First-principles data

N2H4(ad) → NH2NH(ad) + H(ad) on Cp/Ru(0001) (Cp precoverage 1.9 × 10¹⁴ cm⁻²), supercell area of 1.59 nm² by rev-vdW-DF2 (remark: not checked against measurements) => energy change of the surface reaction, each species adsorbed on its own -0.82 eV
HF-adsorbed a-Al2O3 (9.9 HF/nm², initially bare surface), reaction HF(g) → HF(surface, split or whole), 1.11 nm² supercell by HSE06//r²SCAN+rVV10 (remark: not checked against measurements; a rebuilt layer, which a real surface needn't reach; one patch of a glass that a learned potential made; the slab may be too thin) => integral reaction energy at this coverage, averaged from zero coverage -1.37 eV, mean ΔE_rxn from 7.2 nm⁻² up to this coverage -1.14 eV